Calculated properties

Q: What does GGA-PBEsol give for RbC2O2 [C2/m]?
A: The ΔHf is -1.08 eV per atom.

Q: What does MS-B86bl give for PbB2HfO6 [R-3]?
A: The harmonic mean of the directional hole effective masses is 1.742 m_e.

Task: estimate the rMS-RPBEl result for ordered MgSe0.5Te0.5 [R3m].
Answer: calculated lowest direct band-gap energy E_dir 2.303 eV

Task: estimate the PET-MAD-S 1.6 (machine-learned potential) result for MoPt2-type Pt2V [Immm] (-1% biaxial strain in the (001) plane) (remark: without LO-TO splitting).
Answer: highest phonon wavenumber at q = 0 (without LO–TO splitting) 236 cm^-1